formula, case, method, remark, "segregation energy, E_seg, with respect to the most stable bulk site in Cu (negative for attraction) [eV]"
Mn diffusion along the coincidence interface of Cu(111) with bcc Ta(110), "CSL-type match of 14:10 surface cells, in-plane rotation 10.2°, Ta strain 3.1% and -2.7%", PBEsol, the same calculation in r2SCAN missed its lab check; an idealized interface, -0.19
manganese diffusion along the Σ5 (310)[001] symmetric tilt grain boundary in fcc copper, -, r2SCAN, this method missed its lab check, -0.56
Ag diffusion along the coincidence interface of Cu(111) with C-terminated 3C-SiC(-1-1-1), "matched at 13:9 surface cells, rotated by 13.9°, SiC strained by -1.4% and -1.4%", r2SCAN, this method missed its lab check; an idealized interface, -0.04
lateral Ag diffusion within the coincidence-lattice interface of Cu(111) on N-terminated TiN(111), "near-coincidence 4:3 cell, rotated through 30°, TiN layer under -2.4% and -2.4% in-plane strain", PBEsol, the same calculation in r2SCAN missed its lab check; an idealized interface, -0.05
In diffusion along the coincidence interface of Cu(111) with β-Si3N4(0001), "matched at 9:1 surface cells, rotated by 0°, Si3N4 strained by -0.3% and -0.3%", r2SCAN, this method missed its lab check; an idealized interface, -0.41